DFT results

Re diffusion along the (11-22)[1-100] symmetric tilt grain boundary in hcp Ru by RPBE (remark: the same calculation in r2SCAN missed its lab check) → diffusion barrier of the Re_RuV_Ru pair along [1-100] 2.05 eV, diffusion barrier of the Re_RuV_Ru pair along [11-2-3] 1.17 eV